Calculated properties

[binary-encounter-Bethe (BEB) theory on Hartree-Fock orbitals with an ωB97M-V threshold] gaseous SbI, name: antimony monoiodide (remark: this method missed its lab check): peak total electron-impact ionization cross section = 10.7 Å²
[binary-encounter-Bethe (BEB) theory on G0W0 levels//ωB97X-D3(BJ)] gaseous ZnEt(OEt), name: ethoxo(ethyl)zinc (remark: this method missed its lab check): peak total electron-impact ionization cross section = 16.6 Å²